Computed values

We ran r²SCANh on monoclinic Sc2InYN4 [C2/m] and found that its calculated smallest direct gap is 2.265 eV.

We ran PBEsol+DMFT on cubic CoCu7 [Fm-3m] (remark: not the ground state) and found that its largest lasting moment of a d shell in the paramagnet is 1.112 μB, its largest instantaneous moment of a d shell is 1.634 μB and its mass enhancement of the quasiparticles is 2.779.

We ran DFT-r2SCAN on monoclinic Pt5Ga [C2/m] and found that its density of states within about 0.2 eV of the Fermi level is 0.840 states/eV per atom.

We ran DFT-HSE06 on trigonal HfV4Se10 [P-3m1] and found that its largest spin moment on one atom is 1.338 μB.

When SrNiO3 [P63mc] is calculated with DFT-HSE06, the calculated smallest direct gap is 3.377 eV.

When tetragonal LiCuGa2Se4 [I-42m] (under uniaxial strain of -0.5% in the [100] direction) is calculated with DFT-PBEsol, the energy relative to the unstrained cell is 0.069 meV/atom and the uniaxial stress, positive in tension is -0.199 GPa.

When cubic MgScIrSn [F-43m] is calculated with PET-OMat-S (machine-learned potential), the bulk modulus is 116 GPa.

When rhombohedral KInO2 [R3m] is calculated with DFT-PBEsol, the energy of formation is -1.65 eV/atom.